Calculated properties

We ran r²SCAN on Nb8C7 (P4_332, cubic) and found that its net moment is 0.0 μB per atom.
When BaCo2O4 (P2_1/m, monoclinic) is calculated with r²SCAN+U, the calculated least direct gap is 2.82 eV.
When Ca3PdGa5 (P-62m) is calculated with r²SCAN, the density is 4.95 g/cm³, the energy above competing phases is 34 meV/atom, the cohesive energy is 3.36 eV/atom and the states at Fermi level is 0.38 per eV per atom.
When Nb2NClF6 (Pma2) is calculated with r²SCAN+D4, the energy of formation is -2.8 eV per atom.
We ran r²SCAN+rVV10 on Tl4PbTe3 (I4/mcm, tetragonal) (remark: without LO-TO splitting) and found that its top optical phonon is 102 cm⁻¹.
We ran r²SCAN on Zn3In2O6 (R3m, rhombohedral) and found that its bulk modulus is 151 GPa.
We ran HSE06 on calcium metatantalate (P-31m, trigonal) and found that its calculated band gap is 5.9 eV. As measured, CaTa2O6 (phase not stated) has a band gap of 4.0 eV.
When NaTh3Bi2Sb2 (R-3m) is calculated with r²SCAN+rVV10, the net moment is 0.0 μB per atom.